Simulation summary

Formula & Case & Functional & Remark & Result \\
\hline
HfF4(100) & ligand transfer F* + SiCl2(CH3)2 → Cl* + SiFCl(CH3)2, which hands Cl to a top Hf atom (originally bonded to 6 F), 1.52 nm² cell & RPBE//r²SCAN+rVV10 & r2SCAN+rVV10 missed its lab check on barriers & activation barrier relative to the adsorbed state 0.87 eV; transition state energy with respect to the separated reactants 1.23 eV; reverse activation energy from the adsorbed products 0.88 eV; overall activation barrier including product desorption (maximum energy increase from any state to a subsequent one) 1.23 eV \\
reaction SiI* → I* + Si* on Si-terminated C49-TiSi2(021) (axes a < c < b) & - & r²SCAN+rVV10//rev-vdW-DF2 & not checked against measurements & ΔE_rxn (species adsorbed separately) -0.35 eV \\
amorphous TiO2 with 4.1 OH per nm², carrying the product of O-H* + Ru(tmm)(CO)3 → O-Ru(CO)3(tmm·H)* & reaction Ru(CO)3(tmm·H)* + H2 → RuH(CO)3(tmm·H)* + H* (with that H on an atom that held the fragment, and then RuC7H8O3 leaves to the gas), 1.46 nm² cell, gas at 10 Pa & transition-state theory on rev-vdW-DF2//r²SCAN+rVV10 & not checked against measurements; one patch of a glass that a learned potential made & Arrhenius activation energy for desorption of the gaseous product at 250 °C 0.62 eV; log10(k_des/s⁻¹) of the gaseous product at 250 °C 12.5 \\
interfacial Ru in the Mo(110)/Ti-TiN(111) coincidence interface (Ti-terminated TiN) & solute coverage 1 atom per 0.98 nm², 14:13 coincidence cell, 0.8° rotation, TiN strained 0.2% and -2.7% & GGA-PBEsol & not checked against measurements; an idealized interface, with no sites tried inside the TiN & E_seg,min (from a bulk Mo substitutional site, negative if bound) -0.59 eV \\
H3PO4-mediated hydrolytic Ge–Ge scission of GeH2(GeH3)-GeH3, a cluster model for germanium, in water & extra explicit H2O: 3, etchant: 1 mol/L, pathway: direct, no adduct & ωB97M-V/C-PCM//B3LYP-D4 & this method missed its lab check; the change with temperature is unreliable; ωB97M-V's barriers for Ge and SiGe are far above those from measured etch rates & log10 of the per-bond transition state theory rate in s⁻¹ at 80 °C in 1 M etchant -16.9; log10 of the per-bond transition state theory rate in s⁻¹ at 160 °C in 1 M etchant -13.2 \\
gas-phase dissociative electron attachment e⁻ + CH2FCH=CH2 → C2H3 + CH2F⁻ & parent molecule: 3-fluoropropene & PBE0-D3(BJ)//ωB97X-D3(BJ) & not checked against measurements & 0 K thermochemical limit for the reaction 4.21 eV \\
non-crystalline InGaZnO4 & O atom (bonded to 2 In, 1 Ga and 1 Zn; 3.99 Å from the defect) at an O vacancy holding one H (charge +1; as H on metal; the missing O was bonded to 2 Ga and 1 Zn; nearest metals Zn at 2.2 Å, Ga at 2.2 Å, Ga at 2.4 Å, Zn at 2.8 Å and Ga at 3.2 Å) & LAK on r²SCAN geometries & such values missed their lab check; a learned potential made the glass & C_Q (e²qQ/h) of ¹⁷O 2.39 MHz \\
atomic S on the Cu(111) surface & 2.0 S atoms/nm², most stable site & rev-vdW-DF2 & this method missed its lab check on pure metals & ΔE_ads for H2S(g) + * → S* + H2(g) (negative if exothermic) -1.26 eV \\